In experiments on YTlTe2 (R-3m), the density is 6.49 g/cm³ (α-NaFeO2 type, X-ray density). Within DFT (r2SCAN), rhombohedral YTlTe<sub>2</sub> (space group R-3m) is found to have a density of 6.51 g/cm³, an energy above competing phases of -58 meV/atom and a cohesive energy of 3.95 eV/atom. orthorhombic LiB<sub>7</sub> (space group Cmmm) was studied in DFT-PBE, where its density equals 2.11 g/cm³, its energy above competing phases equals 164 meV/atom, its cohesive energy equals 5.63 eV/atom and its states at Fermi level equals 0.32 per eV per atom. When V2O5 (Pmmn) is measured, the cohesive energy is 5.6292 eV per atom (0 K). When V2O5 (orthorhombic, Pmmn) is measured, the density is 3.35 g/cm³ (theoretical density). V2O5 (space group Fdd2) was studied in DFT (r2SCAN), where its density equals 2.17 g/cm³ and its cohesive energy equals 5.79 eV/atom. Within r2SCAN+rVV10, orthorhombic VAuCs<sub>2</sub>S<sub>4</sub> (space group Fddd) is found to have a density of 4.47 g/cm³, an energy above competing phases of 7 meV/atom and a cohesive energy of 3.94 eV/atom. Within DFT-PBE, ScNiP (space group P-62m) is found to have a density of 5.30 g/cm³, an energy above competing phases of 41 meV/atom, a cohesive energy of 5.30 eV/atom and a states at Fermi level of 0.37 per eV per atom. As measured, AgLuSe2 (orthorhombic, AgErSe2 type, P212121) has a density of 7.64 g/cm³ (X-ray density). trigonal AgLuSe<sub>2</sub> (space group P-3m1) was studied in r2SCAN+rVV10, where its density equals 7.97 g/cm³, its energy above competing phases equals 4 meV/atom and its cohesive energy equals 4.62 eV/atom. tetragonal potassium ferrite (space group I-42d) was studied in DFT (r2SCAN), where its density equals 3.38 g/cm³ and its cohesive energy equals 4.60 eV/atom. Within DFT (r2SCAN), Li2ZrTiO4 (space group I-4m2) is found to have a density of 4.67 g/cm³, an energy above competing phases of 48 meV/atom, a cohesive energy of 5.98 eV/atom and a states at Fermi level of 0.16 per eV per atom. Within r2SCAN+rVV10, PrZnSb2 (space group P4/nmm) is found to have a density of 7.26 g/cm³, an energy above competing phases of 87 meV/atom and a states at Fermi level of 0.42 per eV per atom. Within DFT-PBE, NdTl (space group Cmcm) is found to have a density of 9.14 g/cm³, an energy above competing phases of 39 meV/atom and a states at Fermi level of 1.15 per eV per atom. Within r2SCAN+rVV10, trigonal TiHg<sub>3</sub>S<sub>2</sub>Cl<sub>6</sub> (space group P-3m1) is found to have a density of 4.86 g/cm³, an energy above competing phases of -8 meV/atom and a cohesive energy of 2.88 eV/atom. triclinic Fe<sub>4</sub>O<sub>11</sub>P<sub>2</sub> (space group P-1) was studied in DFT-PBE, where its density equals 3.23 g/cm³ and its cohesive energy equals 5.26 eV/atom. monoclinic Mg(ClO<sub>4</sub>)<sub>2</sub>·2H<sub>2</sub>O (space group C2/m) was studied in r2SCAN+rVV10, where its density equals 2.37 g/cm³, its energy above competing phases equals 45 meV/atom and its cohesive energy equals 3.27 eV/atom. Experimentally, NaBF4 (Cmcm) has a density of 2.47 g/cm³ (293.15 K). orthorhombic sodium fluoroborate (space group C222<sub>1</sub>) was studied in DFT-PBE, where its density equals 1.41 g/cm³, its energy above competing phases equals 27 meV/atom and its cohesive energy equals 4.92 eV/atom. tetragonal MoKF<sub>4</sub> (space group P4/mbm) was studied in DFT-PBE, where its density equals 3.33 g/cm³, its energy above competing phases equals 123 meV/atom and its cohesive energy equals 4.39 eV/atom. Within DFT (r2SCAN), cubic InAuTh (space group F-43m) is found to have a density of 11.02 g/cm³ and a cohesive energy of 4.65 eV/atom. tetragonal WZrSi (space group I4/mmm) was studied in DFT-PBE, where its density equals 9.64 g/cm³, its cohesive energy equals 6.96 eV/atom and its states at Fermi level equals 0.43 per eV per atom. Within r2SCAN+rVV10, K2CuAs (space group Cmcm) is found to have a density of 3.32 g/cm³, an energy above competing phases of -27 meV/atom and a cohesive energy of 2.70 eV/atom. tetragonal PdCoK<sub>2</sub>F<sub>6</sub> (space group P4/m) was studied in r2SCAN+U, where its density equals 4.13 g/cm³. Within r2SCAN+rVV10, monoclinic WYO<sub>3</sub>N (space group Cc) is found to have a density of 7.49 g/cm³, an energy above competing phases of 57 meV/atom and a cohesive energy of 6.95 eV/atom. C2H7N (space group P21/c) was studied in r2SCAN+rVV10, where its density equals 1.02 g/cm³, its energy above competing phases equals 62 meV/atom and its cohesive energy equals 3.87 eV/atom. Within DFT-PBE, triclinic GeAs<sub>2</sub>O<sub>4</sub>F<sub>2</sub> (space group P-1) is found to have a density of 3.09 g/cm³ and a cohesive energy of 4.33 eV/atom. TlHg3O2F3 (space group Cm) was studied in r2SCAN+rVV10, where its density equals 10.05 g/cm³ and its cohesive energy equals 2.61 eV/atom. cubic MoAgRb<sub>2</sub>F<sub>6</sub> (space group Fm-3m) was studied in r2SCAN+U, where its density equals 4.64 g/cm³. Within DFT (r2SCAN), trigonal Nb<sub>2</sub>CuCS<sub>2</sub> (space group P3m1) is found to have a density of 6.14 g/cm³, a cohesive energy of 5.90 eV/atom and a states at Fermi level of 0.251 per eV per atom. Within DFT-PBE, MnS3 (space group Pnma) is found to have a density of 3.86 g/cm³, an energy above competing phases of 222 meV/atom, a cohesive energy of 3.48 eV/atom and a states at Fermi level of 0.38 per eV per atom. In experiments on GdSBr (P21/c), the density is 5.62 g/cm³ (monoclinic, X-ray density). GdSBr (space group P21/c) was studied in DFT (r2SCAN), where its density equals 5.56 g/cm³, its energy above competing phases equals -15 meV/atom and its cohesive energy equals 5.04 eV/atom. Within DFT-PBE, KUCu2P2 (space group P-3m1) is found to have a density of 6.29 g/cm³, an energy above competing phases of 36 meV/atom, a cohesive energy of 4.03 eV/atom and a states at Fermi level of 0.50 per eV per atom. Within DFT (r2SCAN), Ta2Co3Si4 (space group Cmce) is found to have a density of 9.74 g/cm³, an energy above competing phases of 43 meV/atom, a cohesive energy of 5.96 eV/atom and a states at Fermi level of 0.42 per eV per atom. Within r2SCAN+U, monoclinic V<sub>3</sub>ScO<sub>5</sub> (space group Cm) is found to have a density of 4.84 g/cm³. hexagonal Fe<sub>3</sub>WB<sub>2</sub> (space group P6/mmm) was studied in DFT-PBE, where its density equals 10.61 g/cm³, its energy above competing phases equals 166 meV/atom, its cohesive energy equals 6.12 eV/atom and its states at Fermi level equals 0.55 per eV per atom. Within DFT-PBE, orthorhombic SnTi<sub>8</sub> (space group Cmcm) is found to have a density of 5.21 g/cm³, an energy above competing phases of 14 meV/atom, a cohesive energy of 5.17 eV/atom and a states at Fermi level of 1.04 per eV per atom.